Calculated properties

r²SCAN+rVV10 shifted to the HSE06 gap run on C7H7NO2S (P21/c) finished: maximum theoretical PV efficiency for a 0.5-micrometer-thick absorber (direct absorption only) = 5.6 %
r²SCAN + spin-orbit coupling run on RhPd2 (I4/mmm) finished: orbital moment of Rh for c-axis magnetisation = 0.099 μ_B, orbital moment of Pd for c-axis magnetisation = 0.052 μ_B, m_orb(Rh) for M ∥ a = 0.104 μ_B, m_orb(Pd) for M ∥ a = 0.047 μ_B
DFT-r2SCAN run on Ba4InIr3O12 (C2/m) finished: calculated band gap with SOC = 0.16 eV
r²SCAN + spin-orbit coupling run on tetraindium tritelluride (Pnnm), hole transport (remark: The undoped crystal's own electrons and holes change the coefficient by 10 μV/K or more up to 10¹⁸ per cm³ at 600 K and up to 10¹⁹ at 900 K, and the second set's often at heavier doping and lower temperature too. Those values, of which some even have their sign reversed, hang on the gap, and on giving electrons and holes the same relaxation time. r2SCAN usually makes a gap too narrow. HSE06 gives these bands a gap of 0.44 eV) finished: max. power factor/τ (T = 300 K) = 3.9 ×10¹⁰ W/(m K² s), max. power factor/τ (T = 600 K) = 8.9 ×10¹⁰ W/(m K² s), max. power factor/τ (T = 900 K) = 15 ×10¹⁰ W/(m K² s)
r²SCAN+rVV10 run on Li2UBr6 (P-31c) finished: average Bader charge of Li = 0.91 e, average Bader charge of U = 2.22 e, average Bader charge of Br = -0.67 e
r²SCAN + spin-orbit coupling run on Zr3CoAl3Ge2 (P-62m) finished: orbital moment of Zr for c-axis magnetisation = -0.012 μ_B, m_orb(Zr) for M ∥ a = -0.005 μ_B
DFT-r2SCAN run on Y2TiIr3 (P63/mmc), Mössbauer hyperfine parameters of 193Ir finished: nuclear quadrupole splitting of Ir = 4.91 mm/s, Vzz(Ir) = 31.3 ×10²¹ V/m², iridium electric field gradient (EFG) asymmetry parameter = 0.31
DFT-r2SCAN run on Y3Zn2In (P4/mmm) finished: E_hull = 16 meV per atom, cohesive energy of the solid = 3.42 eV/atom, DOS at the Fermi level = 0.66 per eV per atom, bare Sommerfeld coefficient = 9.36 mJ/(mol K²)
DD-RSH-CAM run on Sr3ZnPtO6 (R-3c), Zn vacancy (remark: further charges may be stable) finished: (+1/0) CTL above the VBM = 0.69 eV, (+1/0) CTL below the CBM = 4.99 eV
DD-RSH-CAM run on CaBi2O4 (C2/c), bismuth self-interstitial (remark: further charges may be stable) finished: (+4/+3) CTL above the VBM = 0.93 eV, (+4/+3) CTL below the CBM = 3.65 eV, (+3/+1) CTL above the VBM = 2.88 eV, (+3/+1) CTL below the CBM = 1.70 eV, (+1/-1) CTL above the VBM = 3.09 eV, (+1/-1) CTL below the CBM = 1.48 eV
r²SCAN + spin-orbit coupling run on Ru2MnSn (P4/mmm) finished: orbital magnetic moment of ruthenium with spins along the b axis = 0.028 μ_B, orbital magnetic moment of manganese with spins along the b axis = 0.025 μ_B, orbital magnetic moment of tin with spins along the b axis = 0.001 μ_B, orbital moment of Mn for c-axis magnetisation = 0.029 μ_B, orbital moment of Sn for c-axis magnetisation = 0.002 μ_B
r²SCAN with HSE06 band edges run on SrHfSi3O9 (P-6c2), Gd on Sr's site, in the growth that favours it most finished: formation energy E_f of the defect with charge +1 for a Fermi level at the top of the valence band = -2.98 eV, formation energy E_f of the defect with charge 0 for a Fermi level at the top of the valence band = 2.22 eV
r²SCAN + spin-orbit coupling run on CoNiSi (Pnma) finished: orbital moment of Co for c-axis magnetisation = 0.019 μ_B
r²SCAN+rVV10 run on C12H16N4Na (C2/c) finished: formation enthalpy = -0.09 eV/atom
r²SCAN + spin-orbit coupling run on Nb2CrIr9 (P4/mmm) finished: magnetic anisotropy constant K = 1.81 MJ/m³, magnetic anisotropy ΔE = 2.0 meV per magnetic atom
r²SCAN + spin-orbit coupling run on Sb2TeSe2 (R-3m), hole transport (remark: The undoped crystal's own electrons and holes change the coefficient by 10 μV/K or more up to 10¹⁹ per cm³ at 600 K and up to 10²⁰ at 900 K, and the second set's often at heavier doping and lower temperature too. Those values, of which some even have their sign reversed, hang on the gap, and on giving electrons and holes the same relaxation time. r2SCAN usually makes a gap too narrow. HSE06 gives these bands a gap of 0.50 eV) finished: Seebeck coefficient (1e+18 cm⁻³ doping, 600 K) = 177 μV K⁻¹
DFT-r2SCAN run on Ti4Pd3Pt (Pmmm) finished: Vzz(Pt) = -7.34 ×10²¹ V/m², platinum electric field gradient (EFG) asymmetry parameter = 0.28
r²SCAN+rVV10 run on ordered GeTe0.5Se0.5 (Pm) finished: √⟨u_a²⟩ of Ge at 298 K = 0.120 Å, RMS atomic displacement (Ge, b axis, 298 K) = 0.118 Å, root-mean-square displacement of germanium along the c axis at 298 K = 0.118 Å, √⟨u_a²⟩ of Te at 298 K = 0.103 Å, RMS atomic displacement (Te, b axis, 298 K) = 0.094 Å, root-mean-square displacement of tellurium along the c axis at 298 K = 0.102 Å
DFT-r2SCAN run on zinc monoarsenide (Cm) finished: visible light transmission (VLT) through a 10 nm film = 32 %
DFT-HSE06 run on copper cadmium tin sulphide (Pmn21), interstitial hydrogen atom (remark: further charges may be stable) finished: (+1/-1) CTL above the VBM = 1.02 eV, (+1/-1) CTL below the CBM = 0.11 eV
DFT-r2SCAN run on RbBaFeH6 (F-43m) finished: number of electrons in occupied 1s states per H atom = 1.4, H 1s-band center vs. VBM (occupied states) = -3.04 eV
r²SCAN + spin-orbit coupling run on AgMnS2 (P63/mmc) finished: orbital moment of Mn for c-axis magnetisation = 0.006 μ_B, m_orb(Mn) for M ∥ a = 0.000 μ_B
r²SCAN + spin-orbit coupling run on SrLa2Fe2O7 (I4/mmm) finished: magnetic anisotropy constant K = -0.17 MJ/m³, magnetic anisotropy ΔE = -0.083 meV per magnetic atom
DFT-r2SCAN run on TaAgAu (P4/nmm) finished: Vzz(Ta) = -0.71 ×10²¹ V/m², magnitude of the Ta quadrupole coupling constant = 54.4 MHz, highest nuclear quadrupole resonance frequency of tantalum = 11.7 MHz